{"formula": "SnPb₃S₄", "sg": "Pmn2₁, #31", "case": "V_{Pb} (q = 0) defect (site 1 of 2), 32-atom supercell, elemental reference states", "xc": "DFT (r2SCAN)", "energy of formation [eV]": 1.51}
{"formula": "W₂YLiO₈", "sg": "P2/c, #13", "case": "V_{O} (q = 0) defect (site 4 of 4), 48-atom supercell, elemental reference states", "xc": "r²SCAN+D3(BJ)", "energy of formation [eV]": 5.41}